Q: What does r2SCAN meta-GGA give for tetragonal AuCuGaGeLa (space group P-4m2) (m/n superlattice, m = 2, n = 2)?
A: The density of states N(E) averaged over approximately EF ± 0.4 eV is 0.380 states/eV per atom.